Relaxed structures from a DFT study of SiH2I adsorbed on Ru/Si-terminated CsCl-type RuSi(110) precovered with 2.1 tmm per nm²

They can include metastable forms and reference structures, such as a clean host or a free molecule. Learned potentials proposed many of the starting structures, and made any amorphous part.

A slab (C8H14IRu32Si33), relaxed in rev-vdW-DF2 with the first 32 atoms held:
88
Lattice="10.1525 0 0 -3.3842 9.5719 0 0 0 22.5" pbc="T T F"
Ru 0.846 1.196 6
Si 3.384 1.196 6
Ru 5.922 1.196 6
Si 8.46 1.196 6
Si 0 3.59 6
Ru 2.538 3.59 6
Si 5.076 3.59 6
Ru 7.614 3.59 6
Ru -0.846 5.982 6
Si 1.692 5.982 6
Ru 4.23 5.982 6
Si 6.768 5.982 6
Si -1.692 8.375 6
Ru 0.846 8.375 6
Si 3.384 8.375 6
Ru 5.922 8.375 6
Si 0 0 8.072
Ru 2.538 0 8.072
Si 5.076 0 8.072
Ru 7.614 0 8.072
Ru -0.846 2.393 8.072
Si 1.692 2.393 8.072
Ru 4.23 2.393 8.072
Si 6.768 2.393 8.072
Si -1.692 4.786 8.072
Ru 0.846 4.786 8.072
Si 3.384 4.786 8.072
Ru 5.922 4.786 8.072
Ru -2.538 7.179 8.072
Si 0 7.179 8.072
Ru 2.538 7.179 8.072
Si 5.076 7.179 8.072
Ru 0.886 1.175 10.092
Ru 5.883 1.208 10.085
Si 8.462 1.198 10.146
Si -0.017 3.566 10.132
Ru 2.526 3.596 10.128
Ru 7.581 3.621 10.092
Ru -0.835 5.974 10.128
Ru 4.216 5.989 10.13
Ru 5.947 8.342 10.085
Ru 0.857 8.365 10.13
Si 3.384 1.195 10.209
Si 5.087 3.583 10.225
Si 1.702 5.997 10.201
Si 6.767 5.982 10.209
Si -1.702 8.384 10.225
Si 3.396 8.392 10.161
Ru 7.619 0.006 12.076
Ru -0.831 2.414 12.067
Si 3.358 4.775 12.15
Si -0.002 7.152 12.15
Si 5.082 0.037 12.189
Si 1.707 2.38 12.215
Ru 4.231 2.408 12.217
Ru 5.894 4.795 12.225
Si 8.442 4.796 12.214
Ru -2.522 7.184 12.217
Ru 2.548 7.195 12.237
Si 5.111 7.196 12.189
Ru -0.829 9.548 12.226
Ru 0.841 4.782 12.257
Si 10.087 0.07 12.514
Si 6.856 2.355 12.512
C 10.065 0.09 14.495
C 6.884 2.343 14.492
C 4.394 2.535 14.462
C 5.669 3.183 14.532
C 5.816 4.604 14.474
C -2.454 7.38 14.463
C -2.273 8.799 14.534
C -0.983 9.414 14.475
Si 0.928 4.912 14.59
H 4.389 1.51 14.839
H 3.545 3.131 14.81
H 4.949 5.186 14.806
H -1.605 6.782 14.809
H 6.736 7.029 14.84
H -0.143 8.791 14.803
H 2.436 0.864 14.856
H 0.071 1.1 14.891
H 6.747 1.334 14.901
H 7.782 2.829 14.891
H 6.769 4.977 14.856
H 5.777 9.196 14.906
I 2.462 7.064 15.025
H 1.679 3.954 15.475
H -0.226 5.314 15.47

A slab (C8H14IRu32Si33), relaxed in rev-vdW-DF2 with the first 32 atoms held:
88
Lattice="10.1525 0 0 -3.3842 9.5719 0 0 0 22.5" pbc="T T F"
Ru 0.846 1.196 6
Si 3.384 1.196 6
Ru 5.922 1.196 6
Si 8.46 1.196 6
Si 0 3.59 6
Ru 2.538 3.59 6
Si 5.076 3.59 6
Ru 7.614 3.59 6
Ru -0.846 5.982 6
Si 1.692 5.982 6
Ru 4.23 5.982 6
Si 6.768 5.982 6
Si -1.692 8.375 6
Ru 0.846 8.375 6
Si 3.384 8.375 6
Ru 5.922 8.375 6
Si 0 0 8.072
Ru 2.538 0 8.072
Si 5.076 0 8.072
Ru 7.614 0 8.072
Ru -0.846 2.393 8.072
Si 1.692 2.393 8.072
Ru 4.23 2.393 8.072
Si 6.768 2.393 8.072
Si -1.692 4.786 8.072
Ru 0.846 4.786 8.072
Si 3.384 4.786 8.072
Ru 5.922 4.786 8.072
Ru -2.538 7.179 8.072
Si 0 7.179 8.072
Ru 2.538 7.179 8.072
Si 5.076 7.179 8.072
Ru 0.887 1.186 10.081
Ru 5.915 1.178 10.075
Si -0.008 3.583 10.149
Ru 2.584 3.564 10.105
Ru 7.59 3.631 10.072
Ru -0.886 6.022 10.1
Ru 4.189 5.99 10.131
Ru 0.868 8.346 10.126
Ru 5.908 8.353 10.076
Si 3.388 1.21 10.214
Si 8.482 1.226 10.18
Si 5.118 3.584 10.247
Si 1.669 5.951 10.17
Si 6.772 5.993 10.219
Si -1.717 8.408 10.241
Si 3.398 8.383 10.175
Si 5.058 0.105 12.128
Ru -0.845 2.421 12.103
Ru 0.809 4.739 12.095
Si 0.04 7.122 12.143
Ru 4.291 2.435 12.237
Si 3.313 4.806 12.157
Ru 5.895 4.831 12.232
Ru -2.516 7.236 12.235
Si 5.169 7.202 12.178
Ru 4.221 9.523 12.195
Ru -0.796 9.554 12.224
Si 1.699 2.364 12.271
Si 8.42 4.779 12.271
Ru 2.551 7.191 12.29
Si 10.063 0.14 12.786
Si 6.915 2.29 12.826
H 2.338 7.154 13.988
Si 3.226 8.658 14.179
C 4.31 2.736 14.452
C 5.622 4.865 14.492
C -2.312 7.389 14.458
C -0.643 9.248 14.473
C 5.547 3.459 14.592
C -1.975 8.782 14.575
C 0.296 0.182 14.671
C 6.795 2.664 14.712
H 3.414 3.301 14.737
H 4.704 5.42 14.698
H 0.144 8.517 14.68
H -1.518 6.695 14.759
H 2.918 0.664 14.892
H 4.351 1.741 14.899
H 6.525 5.315 14.9
H 6.867 7.149 14.891
H 2.119 9.4 14.869
H 0.614 1.185 14.983
H 7.657 3.248 15.056
H 6.669 1.756 15.316
H 6.224 9.394 15.277
I 4.224 7.819 16.364

A slab (C8H14IRu32Si33), relaxed in rev-vdW-DF2 with the first 32 atoms held:
88
Lattice="10.1525 0 0 -3.3842 9.5719 0 0 0 22.5" pbc="T T F"
Ru 0.846 1.196 6
Si 3.384 1.196 6
Ru 5.922 1.196 6
Si 8.46 1.196 6
Si 0 3.59 6
Ru 2.538 3.59 6
Si 5.076 3.59 6
Ru 7.614 3.59 6
Ru -0.846 5.982 6
Si 1.692 5.982 6
Ru 4.23 5.982 6
Si 6.768 5.982 6
Si -1.692 8.375 6
Ru 0.846 8.375 6
Si 3.384 8.375 6
Ru 5.922 8.375 6
Si 0 0 8.072
Ru 2.538 0 8.072
Si 5.076 0 8.072
Ru 7.614 0 8.072
Ru -0.846 2.393 8.072
Si 1.692 2.393 8.072
Ru 4.23 2.393 8.072
Si 6.768 2.393 8.072
Si -1.692 4.786 8.072
Ru 0.846 4.786 8.072
Si 3.384 4.786 8.072
Ru 5.922 4.786 8.072
Ru -2.538 7.179 8.072
Si 0 7.179 8.072
Ru 2.538 7.179 8.072
Si 5.076 7.179 8.072
Ru 0.847 1.193 10.125
Ru 5.891 1.224 10.089
Si 8.445 1.173 10.123
Ru 2.515 3.605 10.144
Ru 7.606 3.59 10.122
Ru -0.824 5.966 10.141
Si 1.713 6.009 10.149
Ru 4.248 5.952 10.085
Ru 0.811 8.386 10.089
Si 3.389 8.377 10.147
Ru 5.961 8.358 10.082
Si 3.398 1.187 10.22
Si -0.003 3.576 10.203
Si 5.072 3.589 10.211
Si 6.742 5.999 10.217
Si -1.695 8.376 10.209
Ru 7.646 0.032 12.059
Si 8.41 4.801 12.112
Ru 2.541 7.184 12.079
Si 0.016 0.015 12.247
Ru -0.825 2.433 12.226
Si 1.705 2.361 12.153
Ru 4.225 2.385 12.22
Si 6.779 2.419 12.244
Si 3.393 4.788 12.22
Ru 5.913 4.8 12.216
Si -0.002 7.183 12.204
Ru 7.612 7.171 12.219
Ru -0.836 9.571 12.215
Ru 0.86 4.785 12.311
Si 5.009 7.26 12.518
Si 1.792 9.545 12.46
H 0.866 4.896 14.025
Si -0.336 3.621 14.209
C 2.79 0.039 14.448
C 4.054 0.713 14.516
C 4.186 2.142 14.461
C 5.962 5.002 14.466
C 6.151 6.421 14.539
C 7.438 7.051 14.468
C 4.956 7.283 14.5
C 1.891 9.468 14.451
H 6.181 0.388 14.825
H 1.933 0.61 14.818
H 5.137 2.518 14.843
H 3.317 2.705 14.816
H 6.804 4.394 14.807
H 4.995 4.657 14.842
H -1.869 6.444 14.806
H -2.696 8.076 14.846
H 1.781 8.447 14.836
H -0.571 8.579 14.807
H 4.045 6.816 14.893
H 5.108 8.294 14.895
H -1.313 4.48 14.95
I 0.727 2.696 16.314
